At the transition-state theory on optB88-vdW//r2SCAN+rVV10 level, MoCl5 adsorbed on a full inhibitor layer of (dimethylamino)trimethylsilane (bound by SiMe3(NMe2) + H* → SiC3H9* + C2H7N; 2.8 per nm²) on hydroxylated w-ZnO(0001) with 5.6 bridging OH nm⁻² (simulation cell cross-section 1.44 nm²) (remark: not checked against measurements; the polar slab has an unscreened field; with estimated vibrations) shows a log10 of the rate constant of molecular desorption in s⁻¹ (250 °C) of 12.0 and a log10 of the rate constant of molecular desorption in s⁻¹ (400 °C) of 13.1.
According to transition-state theory on HSE06-D3(BJ)//r2SCAN+rVV10, SiCl4 adsorbed on Si0.5Ge0.5(100)-(2×1) with the dangling bond of each dimer atom saturated by one H (simulation cell cross-section 1.22 nm²) (remark: not checked against measurements; one random arrangement of the alloy) has a log10 of the rate constant of molecular desorption in s⁻¹ (150 °C) of 11.2, a log10 of the rate constant of molecular desorption in s⁻¹ (250 °C) of 12.0, a log10 of the rate constant of molecular desorption in s⁻¹ (350 °C) of 12.6 and a log10 of the rate constant of molecular desorption in s⁻¹ (450 °C) of 13.0.
At the transition-state theory on rev-vdW-DF2//r2SCAN+rVV10 level, H2O adsorbed on a full inhibitor layer of ethanethiol (bound by EtSH → C2H5S* + ½ H2; 6.1 per nm²) on W(110) (clean surface) (simulation cell cross-section 1.48 nm²) (remark: r2SCAN+rVV10 missed its lab check on layers' densities and losses) shows a log10 of the rate constant of molecular desorption in s⁻¹ (150 °C) of 12.7, a log10 of the rate constant of molecular desorption in s⁻¹ (250 °C) of 12.7, a log10 of the rate constant of molecular desorption in s⁻¹ (350 °C) of 12.6 and a log10 of the rate constant of molecular desorption in s⁻¹ (450 °C) of 12.6.
According to transition-state theory on rev-vdW-DF2//r2SCAN+rVV10, tetrakis(dimethylamido)hafnium adsorbed on a full inhibitor layer of 1,3-diisopropylimidazol-2-ylidene (bound by IiPr → IiPr*; 1.3 per nm²) on Cu(111) (clean surface) (simulation cell cross-section 1.48 nm²) (remark: not checked against measurements; with estimated vibrations) has a log10 of the rate constant of molecular desorption in s⁻¹ (150 °C) of 11.8.
At the transition-state theory on optB88-vdW//r2SCAN+rVV10 level, bis(diethylamino)silane adsorbed on a full inhibitor layer of butanethiol (bound by BuSH → C4H9S* + ½ H2; 5.7 per nm²), less one molecule per cell, on Ru(0001) (clean surface) (simulation cell cross-section 1.57 nm²) (remark: not checked against measurements; with estimated vibrations) shows a log10 of the rate constant of molecular desorption in s⁻¹ (150 °C) of 9.4, a log10 of the rate constant of molecular desorption in s⁻¹ (250 °C) of 11.3 and a log10 of the rate constant of molecular desorption in s⁻¹ (350 °C) of 12.5.
According to transition-state theory on optB88-vdW//r2SCAN+rVV10, HfCl4 adsorbed on a full inhibitor layer of butanethiol (bound by BuSH + OH* → C4H9S* + H2O; 5.7 per nm²), less one molecule per cell, on native oxide of Co metal (wurtzite CoO(0001) model, 5.7 bridging OH groups per nm²) (simulation cell cross-section 1.40 nm²) (remark: not checked against measurements; this method nearly closes the oxide's gap; with estimated vibrations) has a log10 of the rate constant of molecular desorption in s⁻¹ (150 °C) of 7.9, a log10 of the rate constant of molecular desorption in s⁻¹ (250 °C) of 9.9 and a log10 of the rate constant of molecular desorption in s⁻¹ (350 °C) of 11.1.
At the transition-state theory on rev-vdW-DF2//r2SCAN+rVV10 level, (benzene)(1,3-cyclohexadiene)ruthenium adsorbed on OH- and NH-terminated β-Si3N4(0001) (6.0 OH/nm², 6.0 NH/nm²) (simulation cell cross-section 1.50 nm²) (remark: not checked against measurements; the slab has a lower form) shows a log10 of the rate constant of molecular desorption in s⁻¹ (150 °C) of 12.1.
At the transition-state theory on rev-vdW-DF2//r2SCAN+rVV10 level, (cyclopentadienyl)trimethoxohafnium adsorbed on a full inhibitor layer of acetic acid (bound by AcOH + OH* → C2H3O2* + H2O; 6.7 per nm²), less one molecule per cell, on amorphous HfO2 surface bearing 6.7 OH groups per nm² (simulation cell cross-section 1.19 nm²) (remark: not checked against measurements; one patch of a glass that a learned potential made; with estimated vibrations) shows a log10 of the rate constant of molecular desorption in s⁻¹ (150 °C) of 12.1.